{"compound": "bare TiN(100)", "system": "MoCl5 adsorbed on a full inhibitor layer of trichloro(propyl)silane (bound by Si(nPr)Cl3 → SiC3H7Cl2* + Cl*; 1.7 per nm²), 1.78 nm² cell", "method": "transition-state theory on rev-vdW-DF2//r²SCAN+rVV10", "remark": "not checked against measurements; with estimated vibrations", "Arrhenius activation energy of molecular desorption (400 °C) [eV]": 2.61, "log10 of the rate constant of molecular desorption in s⁻¹ (250 °C)": -5.9, "log10 of the rate constant of molecular desorption in s⁻¹ (400 °C)": -0.3, "log10 of the rate constant of molecular desorption in s⁻¹ (550 °C)": 3.3}
{"compound": "clean Ru(0001)", "system": "reaction [C3H3N2]* + Ru(tmm)(CO)3 → [C3H3N2]Ru(tmm)(CO)2* + CO (Ru(tmm)(CO)3 = tricarbonyl(trimethylenemethane)ruthenium) at a full inhibitor layer of imidazole (bound by imidazole → C3H3N2* + ½ H2; 4.4 per nm²), slab cell with a surface area of 1.57 nm²", "method": "optB88-vdW//r²SCAN+rVV10", "remark": "not checked against measurements; a spectator ligand has slipped on or left its metal; an unconfirmed saddle; the top may be a constrained point on the way into the layer", "transition-state energy (relative to the separated reactants) [eV]": 0.66, "activation barrier (from the adsorbed state) [eV]": 1.44}
{"compound": "amorphous HfO2 with 6.7×10¹⁴ OH/cm²", "system": "HfCl4 adsorbed on a full inhibitor layer of methanethiol (bound by MeSH + OH* → CH3S* + H2O; 3.3 per nm²), slab cell with a surface area of 1.19 nm²", "method": "optB88-vdW//r²SCAN+rVV10", "remark": "not checked against measurements; includes a rearrangement of the surface; one patch of a glass that a learned potential made", "molecular adsorption energy (negative if bound) [eV]": -1.50}
{"compound": "clean Cu(111)", "system": "reaction [C4H9S]* + Cu(hfac)2 → hfac* + [C4H9S]Cu(hfac) (Cu(hfac)2 = bis(hexafluoroacetylacetonato)copper) at a full inhibitor layer of butanethiol (bound by BuSH → C4H9S* + ½ H2; 6.1 per nm²), less one molecule per cell,, slab cell with a surface area of 1.48 nm²", "method": "r²SCAN+rVV10", "remark": "not checked against measurements; a surface atom is drawn up, over an unknown barrier; from a constrained structure, not a true saddle; the adsorbed precursor is ionized, so this holds only at about one per cell", "activation barrier (from the adsorbed state) [eV]": 2.47}
{"compound": "amorphous MoO3 with 4.1 OH per nm² (a model of molybdenum's native oxide), carrying the product of Ru(PhEt)(Et-chd) → Ru(PhEt)* + Et-chd", "system": "reaction Ru(PhEt)* + H2 → RuH(PhEt)* + H* (with that H on an atom that held the fragment), 1.46 nm² cell", "method": "rev-vdW-DF2//r²SCAN+rVV10", "remark": "not checked against measurements; a lower path may exist; a structure isn't fully relaxed; from a constrained structure, not a true saddle; includes a rearrangement of the surface; its electronic state is in doubt; one patch of a glass that a learned potential made; the precursor's own reaction is doubtful", "activation barrier (from the adsorbed state) [eV]": 1.06}
{"compound": "methyl-terminated amorphous SiO2 (model SiOCH, 2.8 Si-CH3 nm⁻² and 1.4 OH nm⁻²) with WCl5 chemisorbed via O-H* + WCl5 → O-WCl4* + HCl", "system": "reaction WCl4* + H2 → WHCl3* + HCl, 1.45 nm² periodic slab, gas held at 10 Pa", "method": "transition-state theory on optB88-vdW//r²SCAN+rVV10", "remark": "not checked against measurements; one patch of a glass that a learned potential made; the reference surface relaxed to a lower form; the slab may have a lower form", "log10 of the net rate per site in s⁻¹, ignoring competing reactions (150 °C)": -10.0, "log10 of the net rate per site in s⁻¹, ignoring competing reactions (250 °C)": -7.6, "log10 of the net rate per site in s⁻¹, ignoring competing reactions (350 °C)": -6.0, "log10 of the net rate per site in s⁻¹, ignoring competing reactions (450 °C)": -4.8}
{"compound": "W(110), with half a layer of O in threefold hollows (2×1)", "system": "reaction Hf(NMe2)4 → C8H23HfN4* + H* (by C-H scission, on the surface's metal atoms; Hf(NMe2)4 = tetrakis(dimethylamido)hafnium) at a full inhibitor layer of aniline (bound by aniline → C6H6N* + ½ H2; 3.5 per nm²), less one molecule per cell,, 1.70 nm² cell", "method": "rev-vdW-DF2//r²SCAN+rVV10", "remark": "not checked against measurements; a product has no bond to the surface, and might desorb", "reaction energy (from the separated reactants to the adsorbed products) [eV]": -0.61}
{"compound": "clean Mo(110)", "system": "tris(tert-butoxy)(hydroxy)silane adsorbed on a full inhibitor layer of (dimethylamino)trimethylsilane (bound by SiMe3(NMe2) → SiC5H14N* + ½ H2; 2.0 per nm²), less one molecule per cell,, slab cell with a surface area of 1.54 nm²", "method": "r²SCAN+rVV10", "shortest distance from the molecule's O to the surface's Mo [Å]": 2.39, "height of the precursor's Si above the undisturbed layer's top heavy atom [Å]": -0.8, "net Bader charge of the adsorbed molecule [e]": -0.14}